1. Mo(110) surface with a 1/2 ML (2×1) oxygen overlayer in threefold sites, Ti atom (in Cl2Ti; bonded to 2 Cl, and to 2 O and Mo of the surface) of reacted TiCl4 (split into Cl2Ti (on Mo and O) and 2 × Cl (on Mo)), θ = 0.89 nm⁻²: r2SCAN on r2SCAN+rVV10 geometries (remark: other products may be lower) Bader effective charge of titanium in the ground state 1.93 e, Bader charge of Ti with the core hole (hole charge included) 1.57 e, core-hole-induced increase in the adsorbate's Bader electron count (overestimates CT) 1.25